Computed values

crystal & symmetry & method & remark & result \\
\hline
Ti₂TaC & No. 194 & MACE-MPA-0 (machine-learned potential) & doubtful: the cell is unstable against strain in DFT & Voigt–Reuss–Hill shear modulus 23.38 GPa; aggregate Young's modulus Y (VRH) 67.27 GPa; C11 263.1 GPa; C12 220.6 GPa; C13 113.5 GPa; C33 248.8 GPa \\
BaSnO₃ (barium stannate) & No. 62 & r²SCAN+D3(BJ)-ATM & doubtful: it includes the strain energy of another functional's geometry & enthalpy of formation -2.33 eV per atom \\
AgAsF₄ & No. 123 & r²SCAN & without LO-TO splitting & highest-frequency Γ mode without LO–TO splitting 408 cm⁻¹ \\
Zn₆ScZrY₄ & No. 12 & SevenNet-l3i5 (machine-learned potential) & without LO-TO splitting & highest-frequency Γ mode without LO–TO splitting 164 cm⁻¹ \\